Calculated properties

We ran GW (G₀W₀@HSE06) on NbCsRb2O4 (space group I-42m) and found that its calculated minimum direct band gap is 5.653 eV.
When ordered Zn0.75Hg0.25S (space group Pmm2) is calculated with r2SCAN, the formation enthalpy is -0.77 eV per atom.
We ran r2SCAN on TaMoTiO6 (space group P-31c) (+1.5% uniaxial strain along [11-20]) and found that its average volume per atom is 11.3 Å³ per atom.
We ran PBEsol on CuY4O7 (space group C2/m) and found that its bulk modulus K is 142 GPa.
When In4NiPd (space group P4/mmm) is calculated with PBEsol+DMFT, the largest persistent d-electron local moment in the paramagnet is 0.040 Bohr magnetons, the largest instantaneous d-shell magnetic moment is 0.948 Bohr magnetons and the quasiparticle mass renormalization is 1.088.
When Rb2SBr4 (space group I4/mmm) is calculated with HSEsol, the calculated minimum direct band gap is 3.127 eV and the direction-averaged hole mass m_h (harmonic mean) is 5.943 m_0.
When Bi2SrS4 (space group R3m) (R3m order with 10% unlike pairs) is calculated with HSE06+D3(BJ) (remark: doubtful: it includes the strain energy of another functional's geometry), the energy relative to the R-3m ordering with 40% unlike pairs is 127.2 meV per atom.
When SnBaF6 (space group Fm-3m) (-0.8% biaxial strain in the (111) plane) is calculated with r2SCAN, the electron effective mass m* is 0.73 m_0.
We ran TPSS on Sn4Ni8CaSr (space group I422) (+2.4% biaxial strain in the (110) plane) and found that its near-Fermi-level density of states (DOS, window half-width ≈ 0.4 eV) is 0.740 states/eV per atom.
We ran PBEsol on Fe4CrV5 (space group P4/mmm) and found that its formation enthalpy is -0.17 eV per atom.
When Ti4ZrFe5 (space group P4/mmm) is calculated with r2SCAN, the near-Fermi-level density of states (DOS, window half-width ≈ 0.2 eV) is 0.299 states/eV per atom.
When Li2O (space group Pnma) is calculated with MVS, the electron effective mass m* is 0.91 m_0.
We ran PBEsol on cinnabar CdTe (space group P3121) (+1.2% shear strain between [11-20] and [0001]) and found that its median energy of optical transitions is 3.202 eV, its strain energy per atom is 0.248 meV per atom and its shear stress σ_s is 0.238 GPa.
We ran HSE06 on Pb2CdTe3 (space group I4/mmm) and found that its min. optical phonon freq. at Γ (imag. as negative) is -49.83 1/cm.
When Ru3Ni2Cu (space group P4mm) (-0.75% biaxial strain in the (001) plane) is calculated with r2SCAN, the lattice parameter a is 2.614 Å, the cell parameter along the c axis is 10.81 Å, the theoretical density is 10.89 g cm⁻³, the nearest-neighbor distance averaged over all atoms is 2.544 Å, the minimum first-shell coordination distance d_min of Ni is 2.482 Å and the largest Ni–ligand distance in the first coordination shell is 2.614 Å.
When B1 GaP is calculated with TPSS, the near-Fermi-level density of states (DOS, window half-width ≈ 0.2 eV) is 0.539 states/eV per atom and the ⟨v_F⟩ is 8.039 10⁵ m/s.